Computed values

r²SCAN gives Pd5B2 on GaN(10-10) an energy per unit interface area of 1.37 J m-2.
r²SCAN predicts that Ti on diamond(110) has an energy per unit interface area of 1.96 J m-2.
r²SCAN gives Mg on top of ZnO(000-1) an energy per unit interface area of -7.64 J m-2.
r²SCAN predicts that Nb₅Sb₄ on top of CdSe(0001) has an energy per unit interface area of 0.52 J m-2.
r²SCAN gives RuO₂ on top of GaAs(100) an energy per unit interface area of -1.68 J m-2.
r²SCAN predicts that TaRh₃ on top of Ga₂AsP(110) has an energy per unit interface area of 0.55 J m-2.
r²SCAN predicts that NbGe2 on AlP(001) has an energy per unit interface area of 1.33 J m-2.
r²SCAN predicts that Sc₃Si₅ on top of AlGaN₂(0001) has an energy per unit interface area of -0.39 J m-2.
r²SCAN gives Y₃Si₅ on top of Si(100), with interfacial Te an energy per unit interface area of 0.84 J m-2.
r²SCAN predicts that HfGa₃ on top of In₂AsP(001) has an energy per unit interface area of 0.49 J m-2.
r²SCAN gives Au₂Bi on top of AlGaN₂(0001) an energy per unit interface area of 1.02 J m-2.
r²SCAN gives Sc₃Si₅ on top of InAlAs₂(001) an energy per unit interface area of 0.32 J m-2.
r²SCAN predicts that PdSb on top of Ga₂AsP(001) has an energy per unit interface area of 0.77 J m-2.
r²SCAN gives VCoSi on top of 4H-SiC(000-1) an energy per unit interface area of 2.63 J m-2.
r²SCAN gives TaMoN on top of diamond(111) an energy per unit interface area of 1.42 J m-2.
r²SCAN gives α-FeSi₂ on top of Si(110), with interfacial Be an energy per unit interface area of 1.18 J m-2.